Calculated properties

crystal, symmetry, case, method, formation energy E_f [eV]
MgZrN2, "P3m1, no. 156", "neutral nitrogen-site vacancy, N-rich growth conditions", r2SCAN, 4.11
Ni2CuAl3, "Cmmm, no. 65", "neutral copper-site vacancy, Cu-rich growth conditions", r2SCAN, 0.33
Ba7CuAl17Se32, P1, "neutral Al vacancy, Al-rich", r2SCAN, 0.27
Ba3Pt4Au11, P-62m, "neutral Pt vacancy, Pt-rich", r2SCAN, 0.44
CsTaMoSe2S2, Pmm2, "neutral S vacancy, S-rich", r2SCAN+rVV10, 3.43
CdSiO3, "P-1, no. 2", "neutral oxygen-site vacancy, O-rich growth conditions", r2SCAN, 4.54
Ag2ZnSnTe2S2, "Fmm2, no. 42", "neutral silver-site vacancy, Ag-rich growth conditions", r2SCAN+rVV10, 0.05
BaIr2O6, "R3, no. 146", "neutral oxygen-site vacancy, O-rich growth conditions", r2SCAN, 2.56
KBa12Sr3Ir8Ta8O48, "F-43m, no. 216", "neutral oxygen-site vacancy, O-rich growth conditions", r2SCAN, 4.43
DyTm3O6, "R3, no. 146", "neutral oxygen-site vacancy, O-rich growth conditions", r2SCAN, 7.30
ScAl2N3, "Immm, no. 71", "neutral nitrogen-site vacancy, N-rich growth conditions", r2SCAN, 4.38
La3SbTe3, "P213, no. 198", "neutral tellurium-site vacancy, Te-rich growth conditions", r2SCAN+rVV10, 3.55
Ti2In2N, R-3m, "neutral In vacancy, In-rich", r2SCAN, 1.41
Pr3Al3V2O12, "Ia-3d, no. 230", "neutral aluminum-site vacancy, Al-rich growth conditions", r2SCAN, 4.58
CuIn3Se5, "P21, no. 4", "neutral copper-site vacancy, Cu-rich growth conditions", r2SCAN+rVV10, 0.81
Zr13Pd11Cu2Pb13, "R3, no. 146", "neutral zirconium-site vacancy, Zr-rich growth conditions", r2SCAN, -0.16
SrBe2N2, "P4/mbm, no. 127", "neutral nitrogen-site vacancy, N-rich growth conditions", r2SCAN, 3.80
CoCu7Al6, "R-3m, no. 166", "neutral copper-site vacancy, Cu-rich growth conditions", r2SCAN, 0.22
GeSi7, "P-43m, no. 215", "neutral silicon-site vacancy, Si-rich growth conditions", r2SCAN, 3.84
Mg2Mo3O8, P63mc, "neutral O vacancy, O-rich", r2SCAN, 4.71
Ca6Bi2S9, "P-3m1, no. 164", "neutral sulfur-site vacancy, S-rich growth conditions", r2SCAN+rVV10, 1.96
SmAgTe2, Pnma, "neutral Te vacancy, Te-rich", r2SCAN+rVV10, 2.31
Cu2HgSnTe3S, "Cm, no. 8", "neutral copper-site vacancy, Cu-rich growth conditions", r2SCAN+rVV10, 0.37
SrLa2W2ReN9, P-1, "neutral N vacancy, N-rich", r2SCAN, 2.13